At the r2SCAN level, F6InSiTl (space group P3m1) shows an average Bader volume per Tl atom of 27.7 Å^3, an average Bader volume per In atom of 26.3 Å^3, an average Bader volume per Si atom of 2.3 Å^3 and an average Bader volume per F atom of 13.9 Å^3.
According to r2SCAN, CrCs2O12Te3 (space group R-3m) has an average Bader volume per Cs atom of 32.7 Å^3, an average Bader volume per Cr atom of 6.8 Å^3, an average Bader volume per Te atom of 8.5 Å^3 and an average Bader volume per O atom of 13.4 Å^3.